First-principles data

- HfCpCl2 adsorbed on Si-terminated HfSi(210) (axes b < c < a): rev-vdW-DF2 shortest Hf–Si bond length between adsorbate and surface 2.68 Å, shortest adsorbate-surface Hf-Hf bond length 3.48 Å, shortest Cl–Hf bond length between adsorbate and surface 2.57 Å, longest Hf-C bond length in the adsorbate 2.51 Å, maximum C–C bond distance in the adsorbate 1.43 Å, longest Hf-Cl bond length in the adsorbate 2.51 Å